Computed values

Pb2Mn(BO3)2 (C2/m) was studied in r2SCAN+U shifted to the HSE06 gap, where its photon energy at which the direct absorption coefficient reaches 1 μm⁻¹ equals 3.77 eV, its computed excess of the optical onset over the energy gap equals 0.74 eV, its photon energy at which the direct absorption coefficient reaches 10 μm⁻¹ equals 4.47 eV, its α at 589 nm (direct transitions only) equals 0.00 per μm and its ideal solar cell efficiency for a 0.5 μm thick absorber with direct absorption only equals 0.4 %.
Within r2SCAN shifted to the HSE06 gap, the gadolinium tungsten oxide Gd2W2O9 (Pbcn) is found to have a photon energy at which the direct absorption coefficient reaches 1 μm⁻¹ of 4.16 eV, a computed excess of the optical onset over the energy gap of 0.41 eV, a photon energy at which the direct absorption coefficient reaches 10 μm⁻¹ of 4.99 eV, an α at 589 nm (direct transitions only) of 0.00 per μm and an ideal solar cell efficiency for a 0.5 μm thick absorber with direct absorption only of 0.0 %.
Within r2SCAN+rVV10 shifted to the HSE06 gap, RbTl2ClF2 (P21/m) is found to have a photon energy at which the direct absorption coefficient reaches 1 μm⁻¹ of 4.17 eV, a computed excess of the optical onset over the energy gap of 0.39 eV, a photon energy at which the direct absorption coefficient reaches 10 μm⁻¹ of 4.22 eV, an α at 589 nm (direct transitions only) of 0.00 per μm and an ideal solar cell efficiency for a 0.5 μm thick absorber with direct absorption only of 0.0 %.
bromobenzeneboronic acid (P-1) was studied in r2SCAN+rVV10 shifted to the HSE06 gap, where its photon energy at which the direct absorption coefficient reaches 1 μm⁻¹ equals 4.62 eV, its computed excess of the optical onset over the energy gap equals 0.04 eV, its photon energy at which the direct absorption coefficient reaches 10 μm⁻¹ equals 4.71 eV, its α at 589 nm (direct transitions only) equals 0.00 per μm and its ideal solar cell efficiency for a 0.5 μm thick absorber with direct absorption only equals 0.0 %.
C16H14N2O3S (P-1) was studied in r2SCAN+rVV10 shifted to the HSE06 gap, where its photon energy at which the direct absorption coefficient reaches 1 μm⁻¹ equals 3.69 eV, its computed excess of the optical onset over the energy gap equals 0.19 eV, its photon energy at which the direct absorption coefficient reaches 10 μm⁻¹ equals 3.74 eV, its α at 589 nm (direct transitions only) equals 0.00 per μm and its ideal solar cell efficiency for a 0.5 μm thick absorber with direct absorption only equals 0.7 %.
RbAg2Cl3 (Immm) was studied in r2SCAN+rVV10 shifted to the HSE06 gap, where its photon energy at which the direct absorption coefficient reaches 1 μm⁻¹ equals 4.04 eV, its computed excess of the optical onset over the energy gap equals 1.23 eV, its photon energy at which the direct absorption coefficient reaches 10 μm⁻¹ equals 4.94 eV, its α at 589 nm (direct transitions only) equals 0.00 per μm and its ideal solar cell efficiency for a 0.5 μm thick absorber with direct absorption only equals 0.1 %.
Within r2SCAN shifted to the HSE06 gap, KAg2BiF8 (P-1) is found to have a photon energy at which the direct absorption coefficient reaches 1 μm⁻¹ of 2.80 eV, a computed excess of the optical onset over the energy gap of 0.10 eV, a photon energy at which the direct absorption coefficient reaches 10 μm⁻¹ of 2.82 eV, an α at 589 nm (direct transitions only) of 0.00 per μm and an ideal solar cell efficiency for a 0.5 μm thick absorber with direct absorption only of 4.9 %.
Within r2SCAN+rVV10 shifted to the HSE06 gap, K3Gd(C2O4)3·3H2O (P-1) is found to have a photon energy at which the direct absorption coefficient reaches 1 μm⁻¹ of 5.22 eV, a computed excess of the optical onset over the energy gap of 0.32 eV, a photon energy at which the direct absorption coefficient reaches 10 μm⁻¹ of 6.33 eV, an α at 589 nm (direct transitions only) of 0.00 per μm and an ideal solar cell efficiency for a 0.5 μm thick absorber with direct absorption only of 0.0 %.